{"compound": "HfPbO4", "space_group": "P-421m", "method": "BLYP", "volume [Å³/atom]": 14}
{"compound": "Al2GaAs3", "space_group": "R3", "method": "optB88-vdW", "remark": "without LO-TO splitting", "highest zone-center phonon [cm-1]": 349}
{"compound": "YNiP", "space_group": "P6₃/mmc, hexagonal", "method": "DFT (LDA)", "density of states within about 0.2 eV of the Fermi level [states/eV per atom]": 0.483}
{"compound": "Sn₂GaO", "space_group": "R3m, rhombohedral", "method": "DFT-PBEsol", "volume [Å³/atom]": 20}
{"compound": "GeSi₈C", "space_group": "R3m, rhombohedral", "system": "under 4 GPa pressure", "method": "DFT-r2SCAN", "lattice constant a [Å]": 3.679, "lattice constant c [Å]": 45.46, "density [g/cm³]": 2.892, "mean distance to the nearest neighbour [Å]": 2.201, "shortest distance from C to its first shell of neighbours [Å]": 1.900, "longest distance from C to its first shell of neighbours [Å]": 1.900}
{"compound": "HfNb₄", "space_group": "R-3m, rhombohedral", "method": "PET-OMAD-S (machine-learned potential)", "formation energy [eV/atom]": 0.0}
{"compound": "Ag2MgSiO4", "space_group": "C2/m", "method": "DFT-PBEsol", "electron effective mass [m_e]": 0.40}
{"compound": "H₄ZnO₂Br₂", "space_group": "C2/m, monoclinic", "method": "DFT-HSE06", "calculated band gap [eV]": 4.6}